DFT results

crystal, case, theory, remark, lattice thermal conductivity at 300 K (1e17 defects/cm³) [W/(m K)], lattice thermal conductivity at 300 K (1e18 defects/cm³) [W/(m K)], lattice thermal conductivity at 300 K (1e19 defects/cm³) [W/(m K)], lattice thermal conductivity at 300 K (1e20 defects/cm³) [W/(m K)]
zincblende SiC, "substitutional W on the Si site, neutral, 2 unpaired electrons", HSE06 (partly with r2SCAN force constants) + T-matrix and Boltzmann transport, "the same calculation in r2SCAN missed its lab check; leaves out scattering by the defect's spin or reorientation; from a small supercell, whose images affect the defect strongly", 537, 512, 404, 184